First-principles data

formula	space group	functional	result
BeSnSb2	I-42d	GGA-PBEsol	isotropic shear modulus μ (Hill approximation) 30.77 GPa; Hill-averaged Young's modulus 77.05 GPa; elastic tensor component C11 81.63 GPa; elastic tensor component C12 38.73 GPa; elastic tensor component C13 36.15 GPa; elastic tensor component C33 80.90 GPa
ZrPd2Zn3	#99	MACE-MPA-0 (machine-learned potential)	isotropic shear modulus μ (Hill approximation) 28.05 GPa; Hill-averaged Young's modulus 77.13 GPa; elastic tensor component C11 110.5 GPa; elastic tensor component C12 101.1 GPa; elastic tensor component C13 92.56 GPa; elastic tensor component C33 133.1 GPa
Mg3Y2Sc	#123	MACE-MPA-0 (machine-learned potential)	isotropic shear modulus μ (Hill approximation) 26.83 GPa; Hill-averaged Young's modulus 66.72 GPa; elastic tensor component C11 60.37 GPa; elastic tensor component C12 34.82 GPa; elastic tensor component C13 34.78 GPa; elastic tensor component C33 60.57 GPa
MgZnSi2P4	#82	PET-OMAD-S (machine-learned potential)	isotropic shear modulus μ (Hill approximation) 39.52 GPa; Hill-averaged Young's modulus 102.1 GPa; elastic tensor component C11 120.4 GPa; elastic tensor component C12 62.41 GPa; elastic tensor component C13 65.09 GPa; elastic tensor component C33 110.5 GPa
CsTaOI3Br	#1	SevenNet-l3i5+D3(BJ) (machine-learned potential)	isotropic shear modulus μ (Hill approximation) 8.93 GPa; Hill-averaged Young's modulus 22.58 GPa; Poisson's ratio from the Hill-averaged bulk and shear moduli 0.264
Ca2CdNi2	#71	PET-OMat-S (machine-learned potential)	isotropic shear modulus μ (Hill approximation) 25.09 GPa; Hill-averaged Young's modulus 65.42 GPa; Poisson's ratio from the Hill-averaged bulk and shear moduli 0.304; longitudinal wave speed cL in a polycrystal 4.247 km s⁻¹; speed of sound (shear waves, polycrystal) 2.255 km s⁻¹; Debye temperature derived from elastic moduli 272.5 K
MgCuIn	#216	PET-OMAD-S (machine-learned potential)	isotropic shear modulus μ (Hill approximation) 20.24 GPa; Hill-averaged Young's modulus 54.52 GPa; elastic tensor component C11 90.15 GPa; elastic tensor component C12 43.68 GPa; elastic tensor component C44 18.46 GPa; Poisson's ratio from the Hill-averaged bulk and shear moduli 0.346
BaPt4Mg	#216	PET-OMat-S (machine-learned potential)	isotropic shear modulus μ (Hill approximation) 15.56 GPa; Hill-averaged Young's modulus 44.76 GPa; elastic tensor component C11 159.5 GPa; elastic tensor component C12 100.9 GPa; elastic tensor component C44 9.90 GPa; Poisson's ratio from the Hill-averaged bulk and shear moduli 0.438
InGa4BAs6	#156	PET-MAD-S 1.6+D3(BJ) (machine-learned potential)	isotropic shear modulus μ (Hill approximation) 41.39 GPa; Hill-averaged Young's modulus 103.9 GPa; elastic tensor component C11 126.3 GPa; elastic tensor component C12 42.07 GPa; elastic tensor component C13 35.54 GPa; elastic tensor component C33 158.6 GPa
CaCuBN	P4/nmm	PET-OMAD-S (machine-learned potential)	isotropic shear modulus μ (Hill approximation) 57.00 GPa; Hill-averaged Young's modulus 147.5 GPa; elastic tensor component C11 169.8 GPa; elastic tensor component C12 110.4 GPa; elastic tensor component C13 75.26 GPa; elastic tensor component C33 212.5 GPa
Zr2GaSb3	#115	PET-MAD-S 1.6 (machine-learned potential)	isotropic shear modulus μ (Hill approximation) 51.28 GPa; Hill-averaged Young's modulus 127.7 GPa; elastic tensor component C11 126.5 GPa; elastic tensor component C12 54.64 GPa; elastic tensor component C13 58.08 GPa; elastic tensor component C33 162.8 GPa
TiNb2Mn3	#123	SevenNet-l3i5 (machine-learned potential)	isotropic shear modulus μ (Hill approximation) 44.60 GPa; Hill-averaged Young's modulus 124.3 GPa; elastic tensor component C11 257.0 GPa; elastic tensor component C12 152.3 GPa; elastic tensor component C13 163.1 GPa; elastic tensor component C33 291.2 GPa